Simulation summary

| formula | symmetry | system | method | result |
|---|---|---|---|---|
| PtNiGeSi | Pmm2 | at 7.5 GPa | LDA | electronic density of states near the Fermi level (within about 0.2 eV) 0.229 states/eV per atom; mean carrier speed at the Fermi energy 6.557 10⁵ m/s |
| PdGeSe4 | P2/m | - | r2SCAN+rVV10 | min. optical phonon freq. at Γ (imag. as negative) 91.37 cm⁻¹ |